Computed values

LaO$_9$Ta$_3$ [C2/m] | GGA-PBEsol (remark: doubtful) | CBM effective mass 0.46 m0
SSeTeZn$_3$ [P3m1], -1.5% (0001) biaxial strain | PBE+D3(BJ) | CBM effective mass 0.11 m0
Cl$_3$Mg$_3$N [Pm-3m] | PW91+U | CBM effective mass 0.24 m0
ordered MoS$_{1.5}$Se$_{0.5}$ [P3m1], ε_[0001] = -1%, uniaxial | vdW-DF-cx | CBM effective mass 0.60 m0
InB2N3 [P63/mcm] | rev-vdW-DF2 | CBM effective mass 0.87 m0
GaO$_3$Sc [Pm-3m] | GGA-PBE | CBM effective mass 0.71 m0
SnSi7C8 [R3m], +3% biaxial strain in the (0001) plane | GGA-PBE | CBM effective mass 0.42 m0
GeO$_5$SrTi [P2$_1$/c] | GGA-PBEsol | CBM effective mass 1.04 m0
KMgN$_2$Y [P-4m2], external pressure of 1 GPa | TPSS | CBM effective mass 0.32 m0
LaAgTi2O6 [P4/mmm] | r²SCAN (remark: doubtful) | CBM effective mass 0.69 m0
HfO$_6$Pb$_2$Ti [P4/mmm] | GGA-PBE (remark: doubtful) | CBM effective mass 0.76 m0
alpha-Si3N4 [P31c], +0.5% biaxial strain in the (11-20) plane | r²SCAN | CBM effective mass 0.69 m0 [lab value: Si3N4 (amorphous): electron mass = 0.5 m_e (film, approximate value)]